| formula | case | functional | remark | isotropic hyperfine parameter a for zirconium-91 [MHz] |
|---|---|---|---|---|
| monoclinic zirconium dioxide | substitutional Cl on the O site adjacent to substitutional Sc on the Zr site, charge -1, spin 1/2, on the O site with 3 Zr at a mean 2.09 Å, about C1 symmetry, nucleus: Zr with 7 O at 2.03 to 2.30 Å, 4.0 Å from the atom with the most spin | r2SCAN on HSE06 geometries | hardly checked against measurements for such a metal; much of the isotropic part may be the PAW potential's error; the isotropic part is numerically unsure by about 3 MHz; the orbital term is left out, and may be large; the isotropic part lacks core polarization; in a test radical the isotropic part was over 25% off the all-electron value | 4.94 |